Simulation summary

| formula | symmetry | system | functional | density of states within about 0.4 eV of the Fermi energy [states/eV per atom] | degree of spin polarisation around E_F [%] | cell spin magnetic moment [μ_B] | largest atomic spin magnetic moment [μ_B] |
|---|---|---|---|---|---|---|---|
| FeRh3Al2 | P4/mmm | Mn substituting for Fe, 1 in 4 | HSE06 | 0.168 | -2.68 | 19.19 | 4.262 |
| CaF2-type platinum dialuminide | - | Mn dopant on an Al site, on 1 of 16 sublattice sites | HSE06 | 0.335 | -0.37 | 4.399 | 4.358 |